First-principles data

[DFT-r2SCAN] ZrMgLi2O4 in I-4m2: magnetic moment = 0.00 μB/atom
[DFT-PBE] Cu2La2I in R-3m: magnetic moment = 0.00 μB/atom
[DFT-r2SCAN] Hf(SeO3)2 in P21/c: magnetic moment = 0.00 μB/atom
[DFT-r2SCAN] Mn2BiSrO6 in I4mm: magnetic moment = 0.70 μB/atom
[DFT-r2SCAN] Sc2AsSe in P4/mmm: magnetic moment = 0.00 μB/atom
[DFT-r2SCAN] KZn4SbO7 in P63mc: magnetic moment = 0.00 μB/atom
[r2SCAN+U] CrHgRb2F4 in I4/mmm: magnetic moment = 0.00 μB/atom
[r2SCAN+U] FeMgF6 in C2 (remark: the magnetic order is undecided): magnetic moment = 0.50 μB/atom
[DFT-r2SCAN] GaEuBO4 in P6_3 (remark: the magnetic order is undecided): magnetic moment = 1.00 μB/atom
[DFT-PBE] Cu2ScS3 in R3m: magnetic moment = 0.00 μB/atom
[r2SCAN+rVV10] MnOBr in P2_1/m: magnetic moment = 0.00 μB/atom
[DFT-r2SCAN] Ca3Al6(BO3)8 in R32: magnetic moment = 0.00 μB/atom
[DFT-PBEsol] LiMgF3 in Pnma: magnetic moment = 0.00 μB/atom
[r2SCAN+U] RuFe2CoO6 in R3: magnetic moment = 0.50 μB/atom
[DFT-r2SCAN] BiIrF6 in R-3m: magnetic moment = 0.00 μB/atom
[r2SCAN+rVV10] CrNiO3 in R3c: magnetic moment = 0.80 μB/atom
[DFT-r2SCAN] sodium zinc antimonide in P4/nmm: magnetic moment = 0.00 μB/atom
[r2SCAN+rVV10] potassium hexachloroniobate(V) in P-4n2: magnetic moment = 0.00 μB/atom
[r2SCAN+rVV10] NdSbTe in P4/nmm (remark: 4f moments left out): magnetic moment = 0.00 μB/atom
[DFT-r2SCAN] Pt2CaSi2 in P4/nmm: magnetic moment = 0.00 μB/atom
[DFT-PBE] InRhTb in P-62m (remark: 4f moments left out): magnetic moment = 0.00 μB/atom
[DFT-r2SCAN] Be2Zr3C3 in R3m: magnetic moment = 0.00 μB/atom
[DFT-PBE] cobalt dititanate in Cmcm: magnetic moment = 0.00 μB/atom
[r2SCAN+U] MnCo2NaO6 in Cm: magnetic moment = 0.00 μB/atom